{"compound": "a regular Si-N bond near the interface of nitrided SiO2 on the polar faces of 4H-SiC", "system": "1.6 Å into the amorphous SiO2 from interface 1, the Si face, (0001), of 4H-SiC against nitrided SiO2, total charge 0, reaction: Si-N + H2O → Si-OH + H-N", "method": "DFT-HSE06", "remark": "one path at one site in one model; may include a change elsewhere in the stack; not checked against measurements", "energy of the initial state relative to the neutral site alone and H2O in the gas [eV]": -0.07, "energy of the transition state relative to the neutral site alone and H2O in the gas [eV]": 1.25, "energy of the final state relative to the neutral site alone and H2O in the gas [eV]": 0.29}